First-principles data

1. Ti2Ta2NbC5 (R3m): r2SCAN shear modulus 215 GPa, elastic modulus 521 GPa, Poisson's ratio 0.21, density 9.41 g/cm3, inverse volume compressibility 300 GPa, universal elastic anisotropy index 0.06
2. Y5AuAl4 (P4/mmm): r2SCAN PDOS(EF) of yttrium 4d orbitals per eV per atom of Y 0.63, PDOS(EF) of gold 5d orbitals per eV per atom of Au 0.17, PDOS(EF) of aluminum 3p orbitals per eV per atom of Al 0.23
3. Sc2Zn3Ga (Pmm2): r2SCAN ρλ product along the least favorable axis 18.3 ×10⁻¹⁶ Ω m², transport spin polarization -9 %
4. TlCr2HfO8 (P2/c): r2SCAN+U Cr–O nearest-neighbor distance 1.60 Å, Hf–O nearest-neighbor distance 2.05 Å, Tl–O nearest-neighbor distance 2.87 Å
5. Li2TlAsBr6 (R-3): r2SCAN+rVV10 shifted to the HSE06 gap refractive index in the long-wavelength limit 2.18, optical dielectric constant 4.73, n(589 nm) 2.33, double refraction at long wavelengths 0.039, birefringence (λ = 589 nm) 0.045, Abbe coefficient 9.1
6. C7H13FeNO9 (P-1): r2SCAN+U+rVV10 CBM effective mass 4.40 mₑ
7. SrGa2Ge2O8 (P21/c): r2SCAN Ga 4s PDOS per atom integrated over occupied states 0.5, band center ε_4s − E_VBM of occupied Ga states -5.44 eV, Ga 4p PDOS per atom integrated over occupied states 0.8, band center ε_4p − E_VBM of occupied Ga states -3.01 eV, Ge 4s PDOS per atom integrated over occupied states 0.5, band center ε_4s − E_VBM of occupied Ge states -6.62 eV
8. Ca2HfVO6 (P21/c): r2SCAN+U conduction-band effective mass along b 0.75 mₑ, electron effective mass along the a axis 1.1 mₑ
9. Pt8Ge2B (C2/m): r2SCAN density of states at the Fermi level with spin-orbit coupling 0.37 per eV per atom
10. C16H12N2O5Zn (P21): r2SCAN+rVV10 shifted to the HSE06 gap photon energy at which the direct absorption coefficient reaches 1 μm⁻¹ 3.63 eV, computed E_onset − Eg 0.00 eV, photon energy at which the direct absorption coefficient reaches 10 μm⁻¹ 3.92 eV, direct-transition absorption coefficient α(589 nm) 0.00 per μm, maximum theoretical PV efficiency for a 0.5-micrometer-thick absorber (direct absorption only) 0.8 %
11. Zr5Au3S (P63/mcm): r2SCAN plasma energy ħω_p 2.11 eV, √⟨v_F²⟩ 2.02 ×10⁵ m/s, λ × ρ0 25.6 ×10⁻¹⁶ Ω m², plasma frequency along the direction where it is lowest 1.52 eV, plasma frequency along the direction where it is highest 2.97 eV, product of resistivity and electron mean free path along the most favourable axis 14.8 ×10⁻¹⁶ Ω m²
12. C13H13NO2 (P21): r2SCAN+rVV10 H–N nearest-neighbor distance 1.01 Å, C–H nearest-neighbor distance 1.08 Å, C–O nearest-neighbor distance 1.36 Å, C–N nearest-neighbor distance 1.39 Å